Computed values

Task: estimate the LAK ΔSCF on r²SCAN geometries result for a Ga atom (neighbours O at 1.83, 1.85, 1.88 and 1.91 Å; nearest metal Ga at 2.90 Å; 1.93 Å from the defect) at an O vacancy (charge +2; the missing O was bonded to 2 Ga and 1 Zn; nearest metals Zn at 1.9 Å, Ga at 1.9 Å, Ga at 3.0 Å, Zn at 3.3 Å and Ga at 3.5 Å) in amorphous ternary oxide containing gallium and zinc in a mole ratio of 2 to 1 (remark: not checked against measurements; a learned potential made the glass; without the cell's charged background, about 0.2 eV higher per unit of positive charge).
Answer: core-level Ga 2p binding-energy shift (relative to its element's mean in the defect-free film) 0.86 eV

Q: What does LAK ΔSCF on r²SCAN geometries give for a Ga atom (neighbours O at 1.84, 1.88, 1.88 and 1.91 Å; nearest metal In at 3.17 Å) in amorphous In-Ga oxide (In:Ga = 2:1) (defect-free, quenched sample 6) (remark: not checked against measurements; a learned potential made the glass)?
A: The core-level Ga 2p binding-energy shift (relative to its element's mean in the defect-free film) is 0.01 eV.

Q: What does HSE06 ΔSCF give for a Ga atom (bonded to 1 O at 1.85 Å and 2 As at 2.35 to 2.40 Å; 0.0 Å from the defect's centre; 1.1 Å into the GaAs from the interface) at a Ga dangling bond (backed by two As and one O) (charge +1; 1.1 Å into the GaAs from the interface) in a stack of Al2O3 on the Ga-terminated GaAs(001) surface (remark: atoms' shifts narrowly missed their lab check; one small model of the interface)?
A: The core-level Ga 2p binding-energy shift (relative to the same atom without the defect) is 1.12 eV.

Task: estimate the r²SCAN ΔSCF result for a Ga atom (neighbours O at 1.80, 1.82 and 1.83 Å; H at 1.58 Å; nearest metal Ga at 3.06 Å; 1.58 Å from the defect) at an O vacancy with one H 4.0 Å away (charge +1; as H on metal; the missing O was bonded to 3 Ga; the metals nearest to the vacant site are Ga at 1.7 Å, Ga at 2.1 Å, Ga at 2.4 Å, Ga at 3.0 Å and Ga at 3.4 Å) in amorphous ternary oxide containing gallium and zinc in a mole ratio of 5 to 1 (remark: not checked against measurements; a learned potential made the glass; includes a lasting rearrangement of the glass; without the cell's charged background, about 0.2 eV higher per unit of positive charge).
Answer: core-level Ga 2p binding-energy shift (relative to its element's mean in the defect-free film) 0.22 eV

Q: What does r²SCAN ΔSCF give for a Ga atom (neighbours O at 1.95, 1.97, 1.98 and 2.12 Å; H at 1.59 Å; nearest metal Ga at 3.02 Å; 1.59 Å from the defect) at an O vacancy holding two H (charge 0; as two H on metals; the missing O was bonded to 3 Ga; nearest metals Ga at 1.9 Å, Ga at 2.3 Å, Ga at 2.4 Å, Ga at 2.9 Å and Ga at 3.0 Å) in amorphous ternary oxide containing indium and gallium in a mole ratio of 1 to 2 (remark: not checked against measurements; a learned potential made the glass)?
A: The core-level Ga 2p binding-energy shift (relative to its element's mean in the defect-free film) is -0.13 eV.

Task: estimate the PBEsol ΔSCF on HSE06 geometries result for a Ga atom (bonded to 2 N at 1.92 to 1.95 Å and 2 O at 1.93 to 1.97 Å; 1.8 Å from the defect's centre; 0.9 Å into the GaN from the interface at the Ga face (0001) of GaN) at an N vacancy (charge +3; 1.5 Å into the GaN from the interface at the Ga face (0001) of GaN) in a stack of Al2O3/GaN(0001) stack (remark: atoms' shifts narrowly missed their lab check; one small model of the interface; the glass has partly ordered; includes a wider rearrangement of the stack; atoms move off their sites).
Answer: core-level Ga 2p binding-energy shift (relative to the mean line inside the GaN without the defect) 1.74 eV, initial-state part of the Ga 2p shift (relative to the mean line inside the GaN without the defect) 1.47 eV and final-state (screening) part of the Ga 2p shift (relative to the mean line inside the GaN without the defect) 0.27 eV

Task: estimate the LAK ΔSCF on r²SCAN geometries result for a Ga atom (neighbours O at 1.81, 1.83, 1.88 and 2.07 Å; nearest metal Ga at 2.84 Å; 2.88 Å from the defect) at an O vacancy (charge +2; the missing O was bonded to 1 In and 2 Ga; nearest metals In at 2.3 Å, Ga at 2.5 Å, Ga at 2.9 Å, Ga at 3.1 Å and Ga at 3.3 Å) in amorphous ternary oxide containing indium and gallium in a mole ratio of 1 to 5 (remark: not checked against measurements; a learned potential made the glass; includes a lasting rearrangement of the glass; without the cell's charged background, about 0.2 eV higher per unit of positive charge).
Answer: core-level Ga 2p binding-energy shift (relative to its element's mean in the defect-free film) 0.90 eV

Q: What does HSE06 ΔSCF on r²SCAN geometries give for a Ga atom (neighbours O at 1.88, 1.88, 2.04 and 2.05 Å; H at 1.55 Å; nearest metal Ga at 2.89 Å; 1.55 Å from the defect) at an O vacancy holding one H (charge -1; as H on metal; the missing O was bonded to 3 Ga; nearest metals Ga at 1.5 Å, Ga at 1.8 Å, Ga at 2.2 Å, Ga at 3.3 Å and Ga at 3.4 Å) in Ga2O3 in the amorphous phase (remark: not checked against measurements; a learned potential made the glass; metals trap two of the electrons; without the cell's charged background, about 0.2 eV higher per unit of positive charge)?
A: The core-level Ga 2p binding-energy shift (relative to its element's mean in the defect-free film) is -0.53 eV.

Task: estimate the r²SCAN ΔSCF on HSE06 geometries result for a Ga atom (bonded to 2 O at 1.83 to 1.92 Å and 2 As at 2.46 to 2.53 Å; bonded to the added O; 0.6 Å into the In0.5Ga0.5As from the interface) at a Ga dangling bond (backed by two As and one O) with added OH (charge 0; 0.2 Å into the amorphous Al2O3 from the interface) in a stack of Al2O3 on the cation-terminated (001) face of In0.5Ga0.5As (remark: atoms' shifts narrowly missed their lab check; one small model of the interface; the alloy is an ordered stand-in).
Answer: core-level Ga 2p binding-energy shift (relative to the mean line inside the In0.5Ga0.5As without the defect) 0.05 eV

Task: estimate the LAK ΔSCF on r²SCAN geometries result for a Ga atom (neighbours O at 1.89, 1.94, 2.04 and 2.06 Å; H at 1.59 Å; nearest metal Ga at 3.06 Å; 1.59 Å from the defect) at an O vacancy holding one H (charge +1; as H on metal; the missing O was bonded to 1 In and 2 Ga; nearest metals Ga at 2.0 Å, In at 2.1 Å, Ga at 2.2 Å, Ga at 3.1 Å and In at 3.6 Å) in amorphous In-Ga-Zn-O (In:Ga:Zn = 1:4:1) (remark: not checked against measurements; a learned potential made the glass; without the cell's charged background, about 0.2 eV higher per unit of positive charge).
Answer: core-level Ga 2p binding-energy shift (relative to its element's mean in the defect-free film) -0.46 eV

Task: estimate the r²SCAN ΔSCF result for the vacancy–tin complex (Vac(As)–Sn(Ga)) in GaAs (charge 0, atom: Ga with 3 As at 2.48 to 2.70 Å and 1 Ga at 2.78 Å, 2.0 Å from the defect) (remark: such values missed their lab check, which had only other elements; one k-point can split like atoms by about 0.3 eV).
Answer: core-level Ga 2p binding-energy shift (relative to the perfect crystal) -0.25 eV, initial-state part of the Ga 2p shift (relative to the perfect crystal) -0.10 eV and final-state (screening) part of the Ga 2p shift (relative to the perfect crystal) -0.15 eV

Task: estimate the HSE06 ΔSCF on r²SCAN geometries result for a tin substitutional on phosphorus in GaP (charge -1, atom: Ga with 3 P at 2.36 Å and 1 Sn at 2.50 Å, 2.5 Å from the defect) (remark: such values missed their lab check, which had only other elements; one k-point can split like atoms by about 0.3 eV).
Answer: core-level Ga 2p binding-energy shift (relative to the perfect crystal) -0.82 eV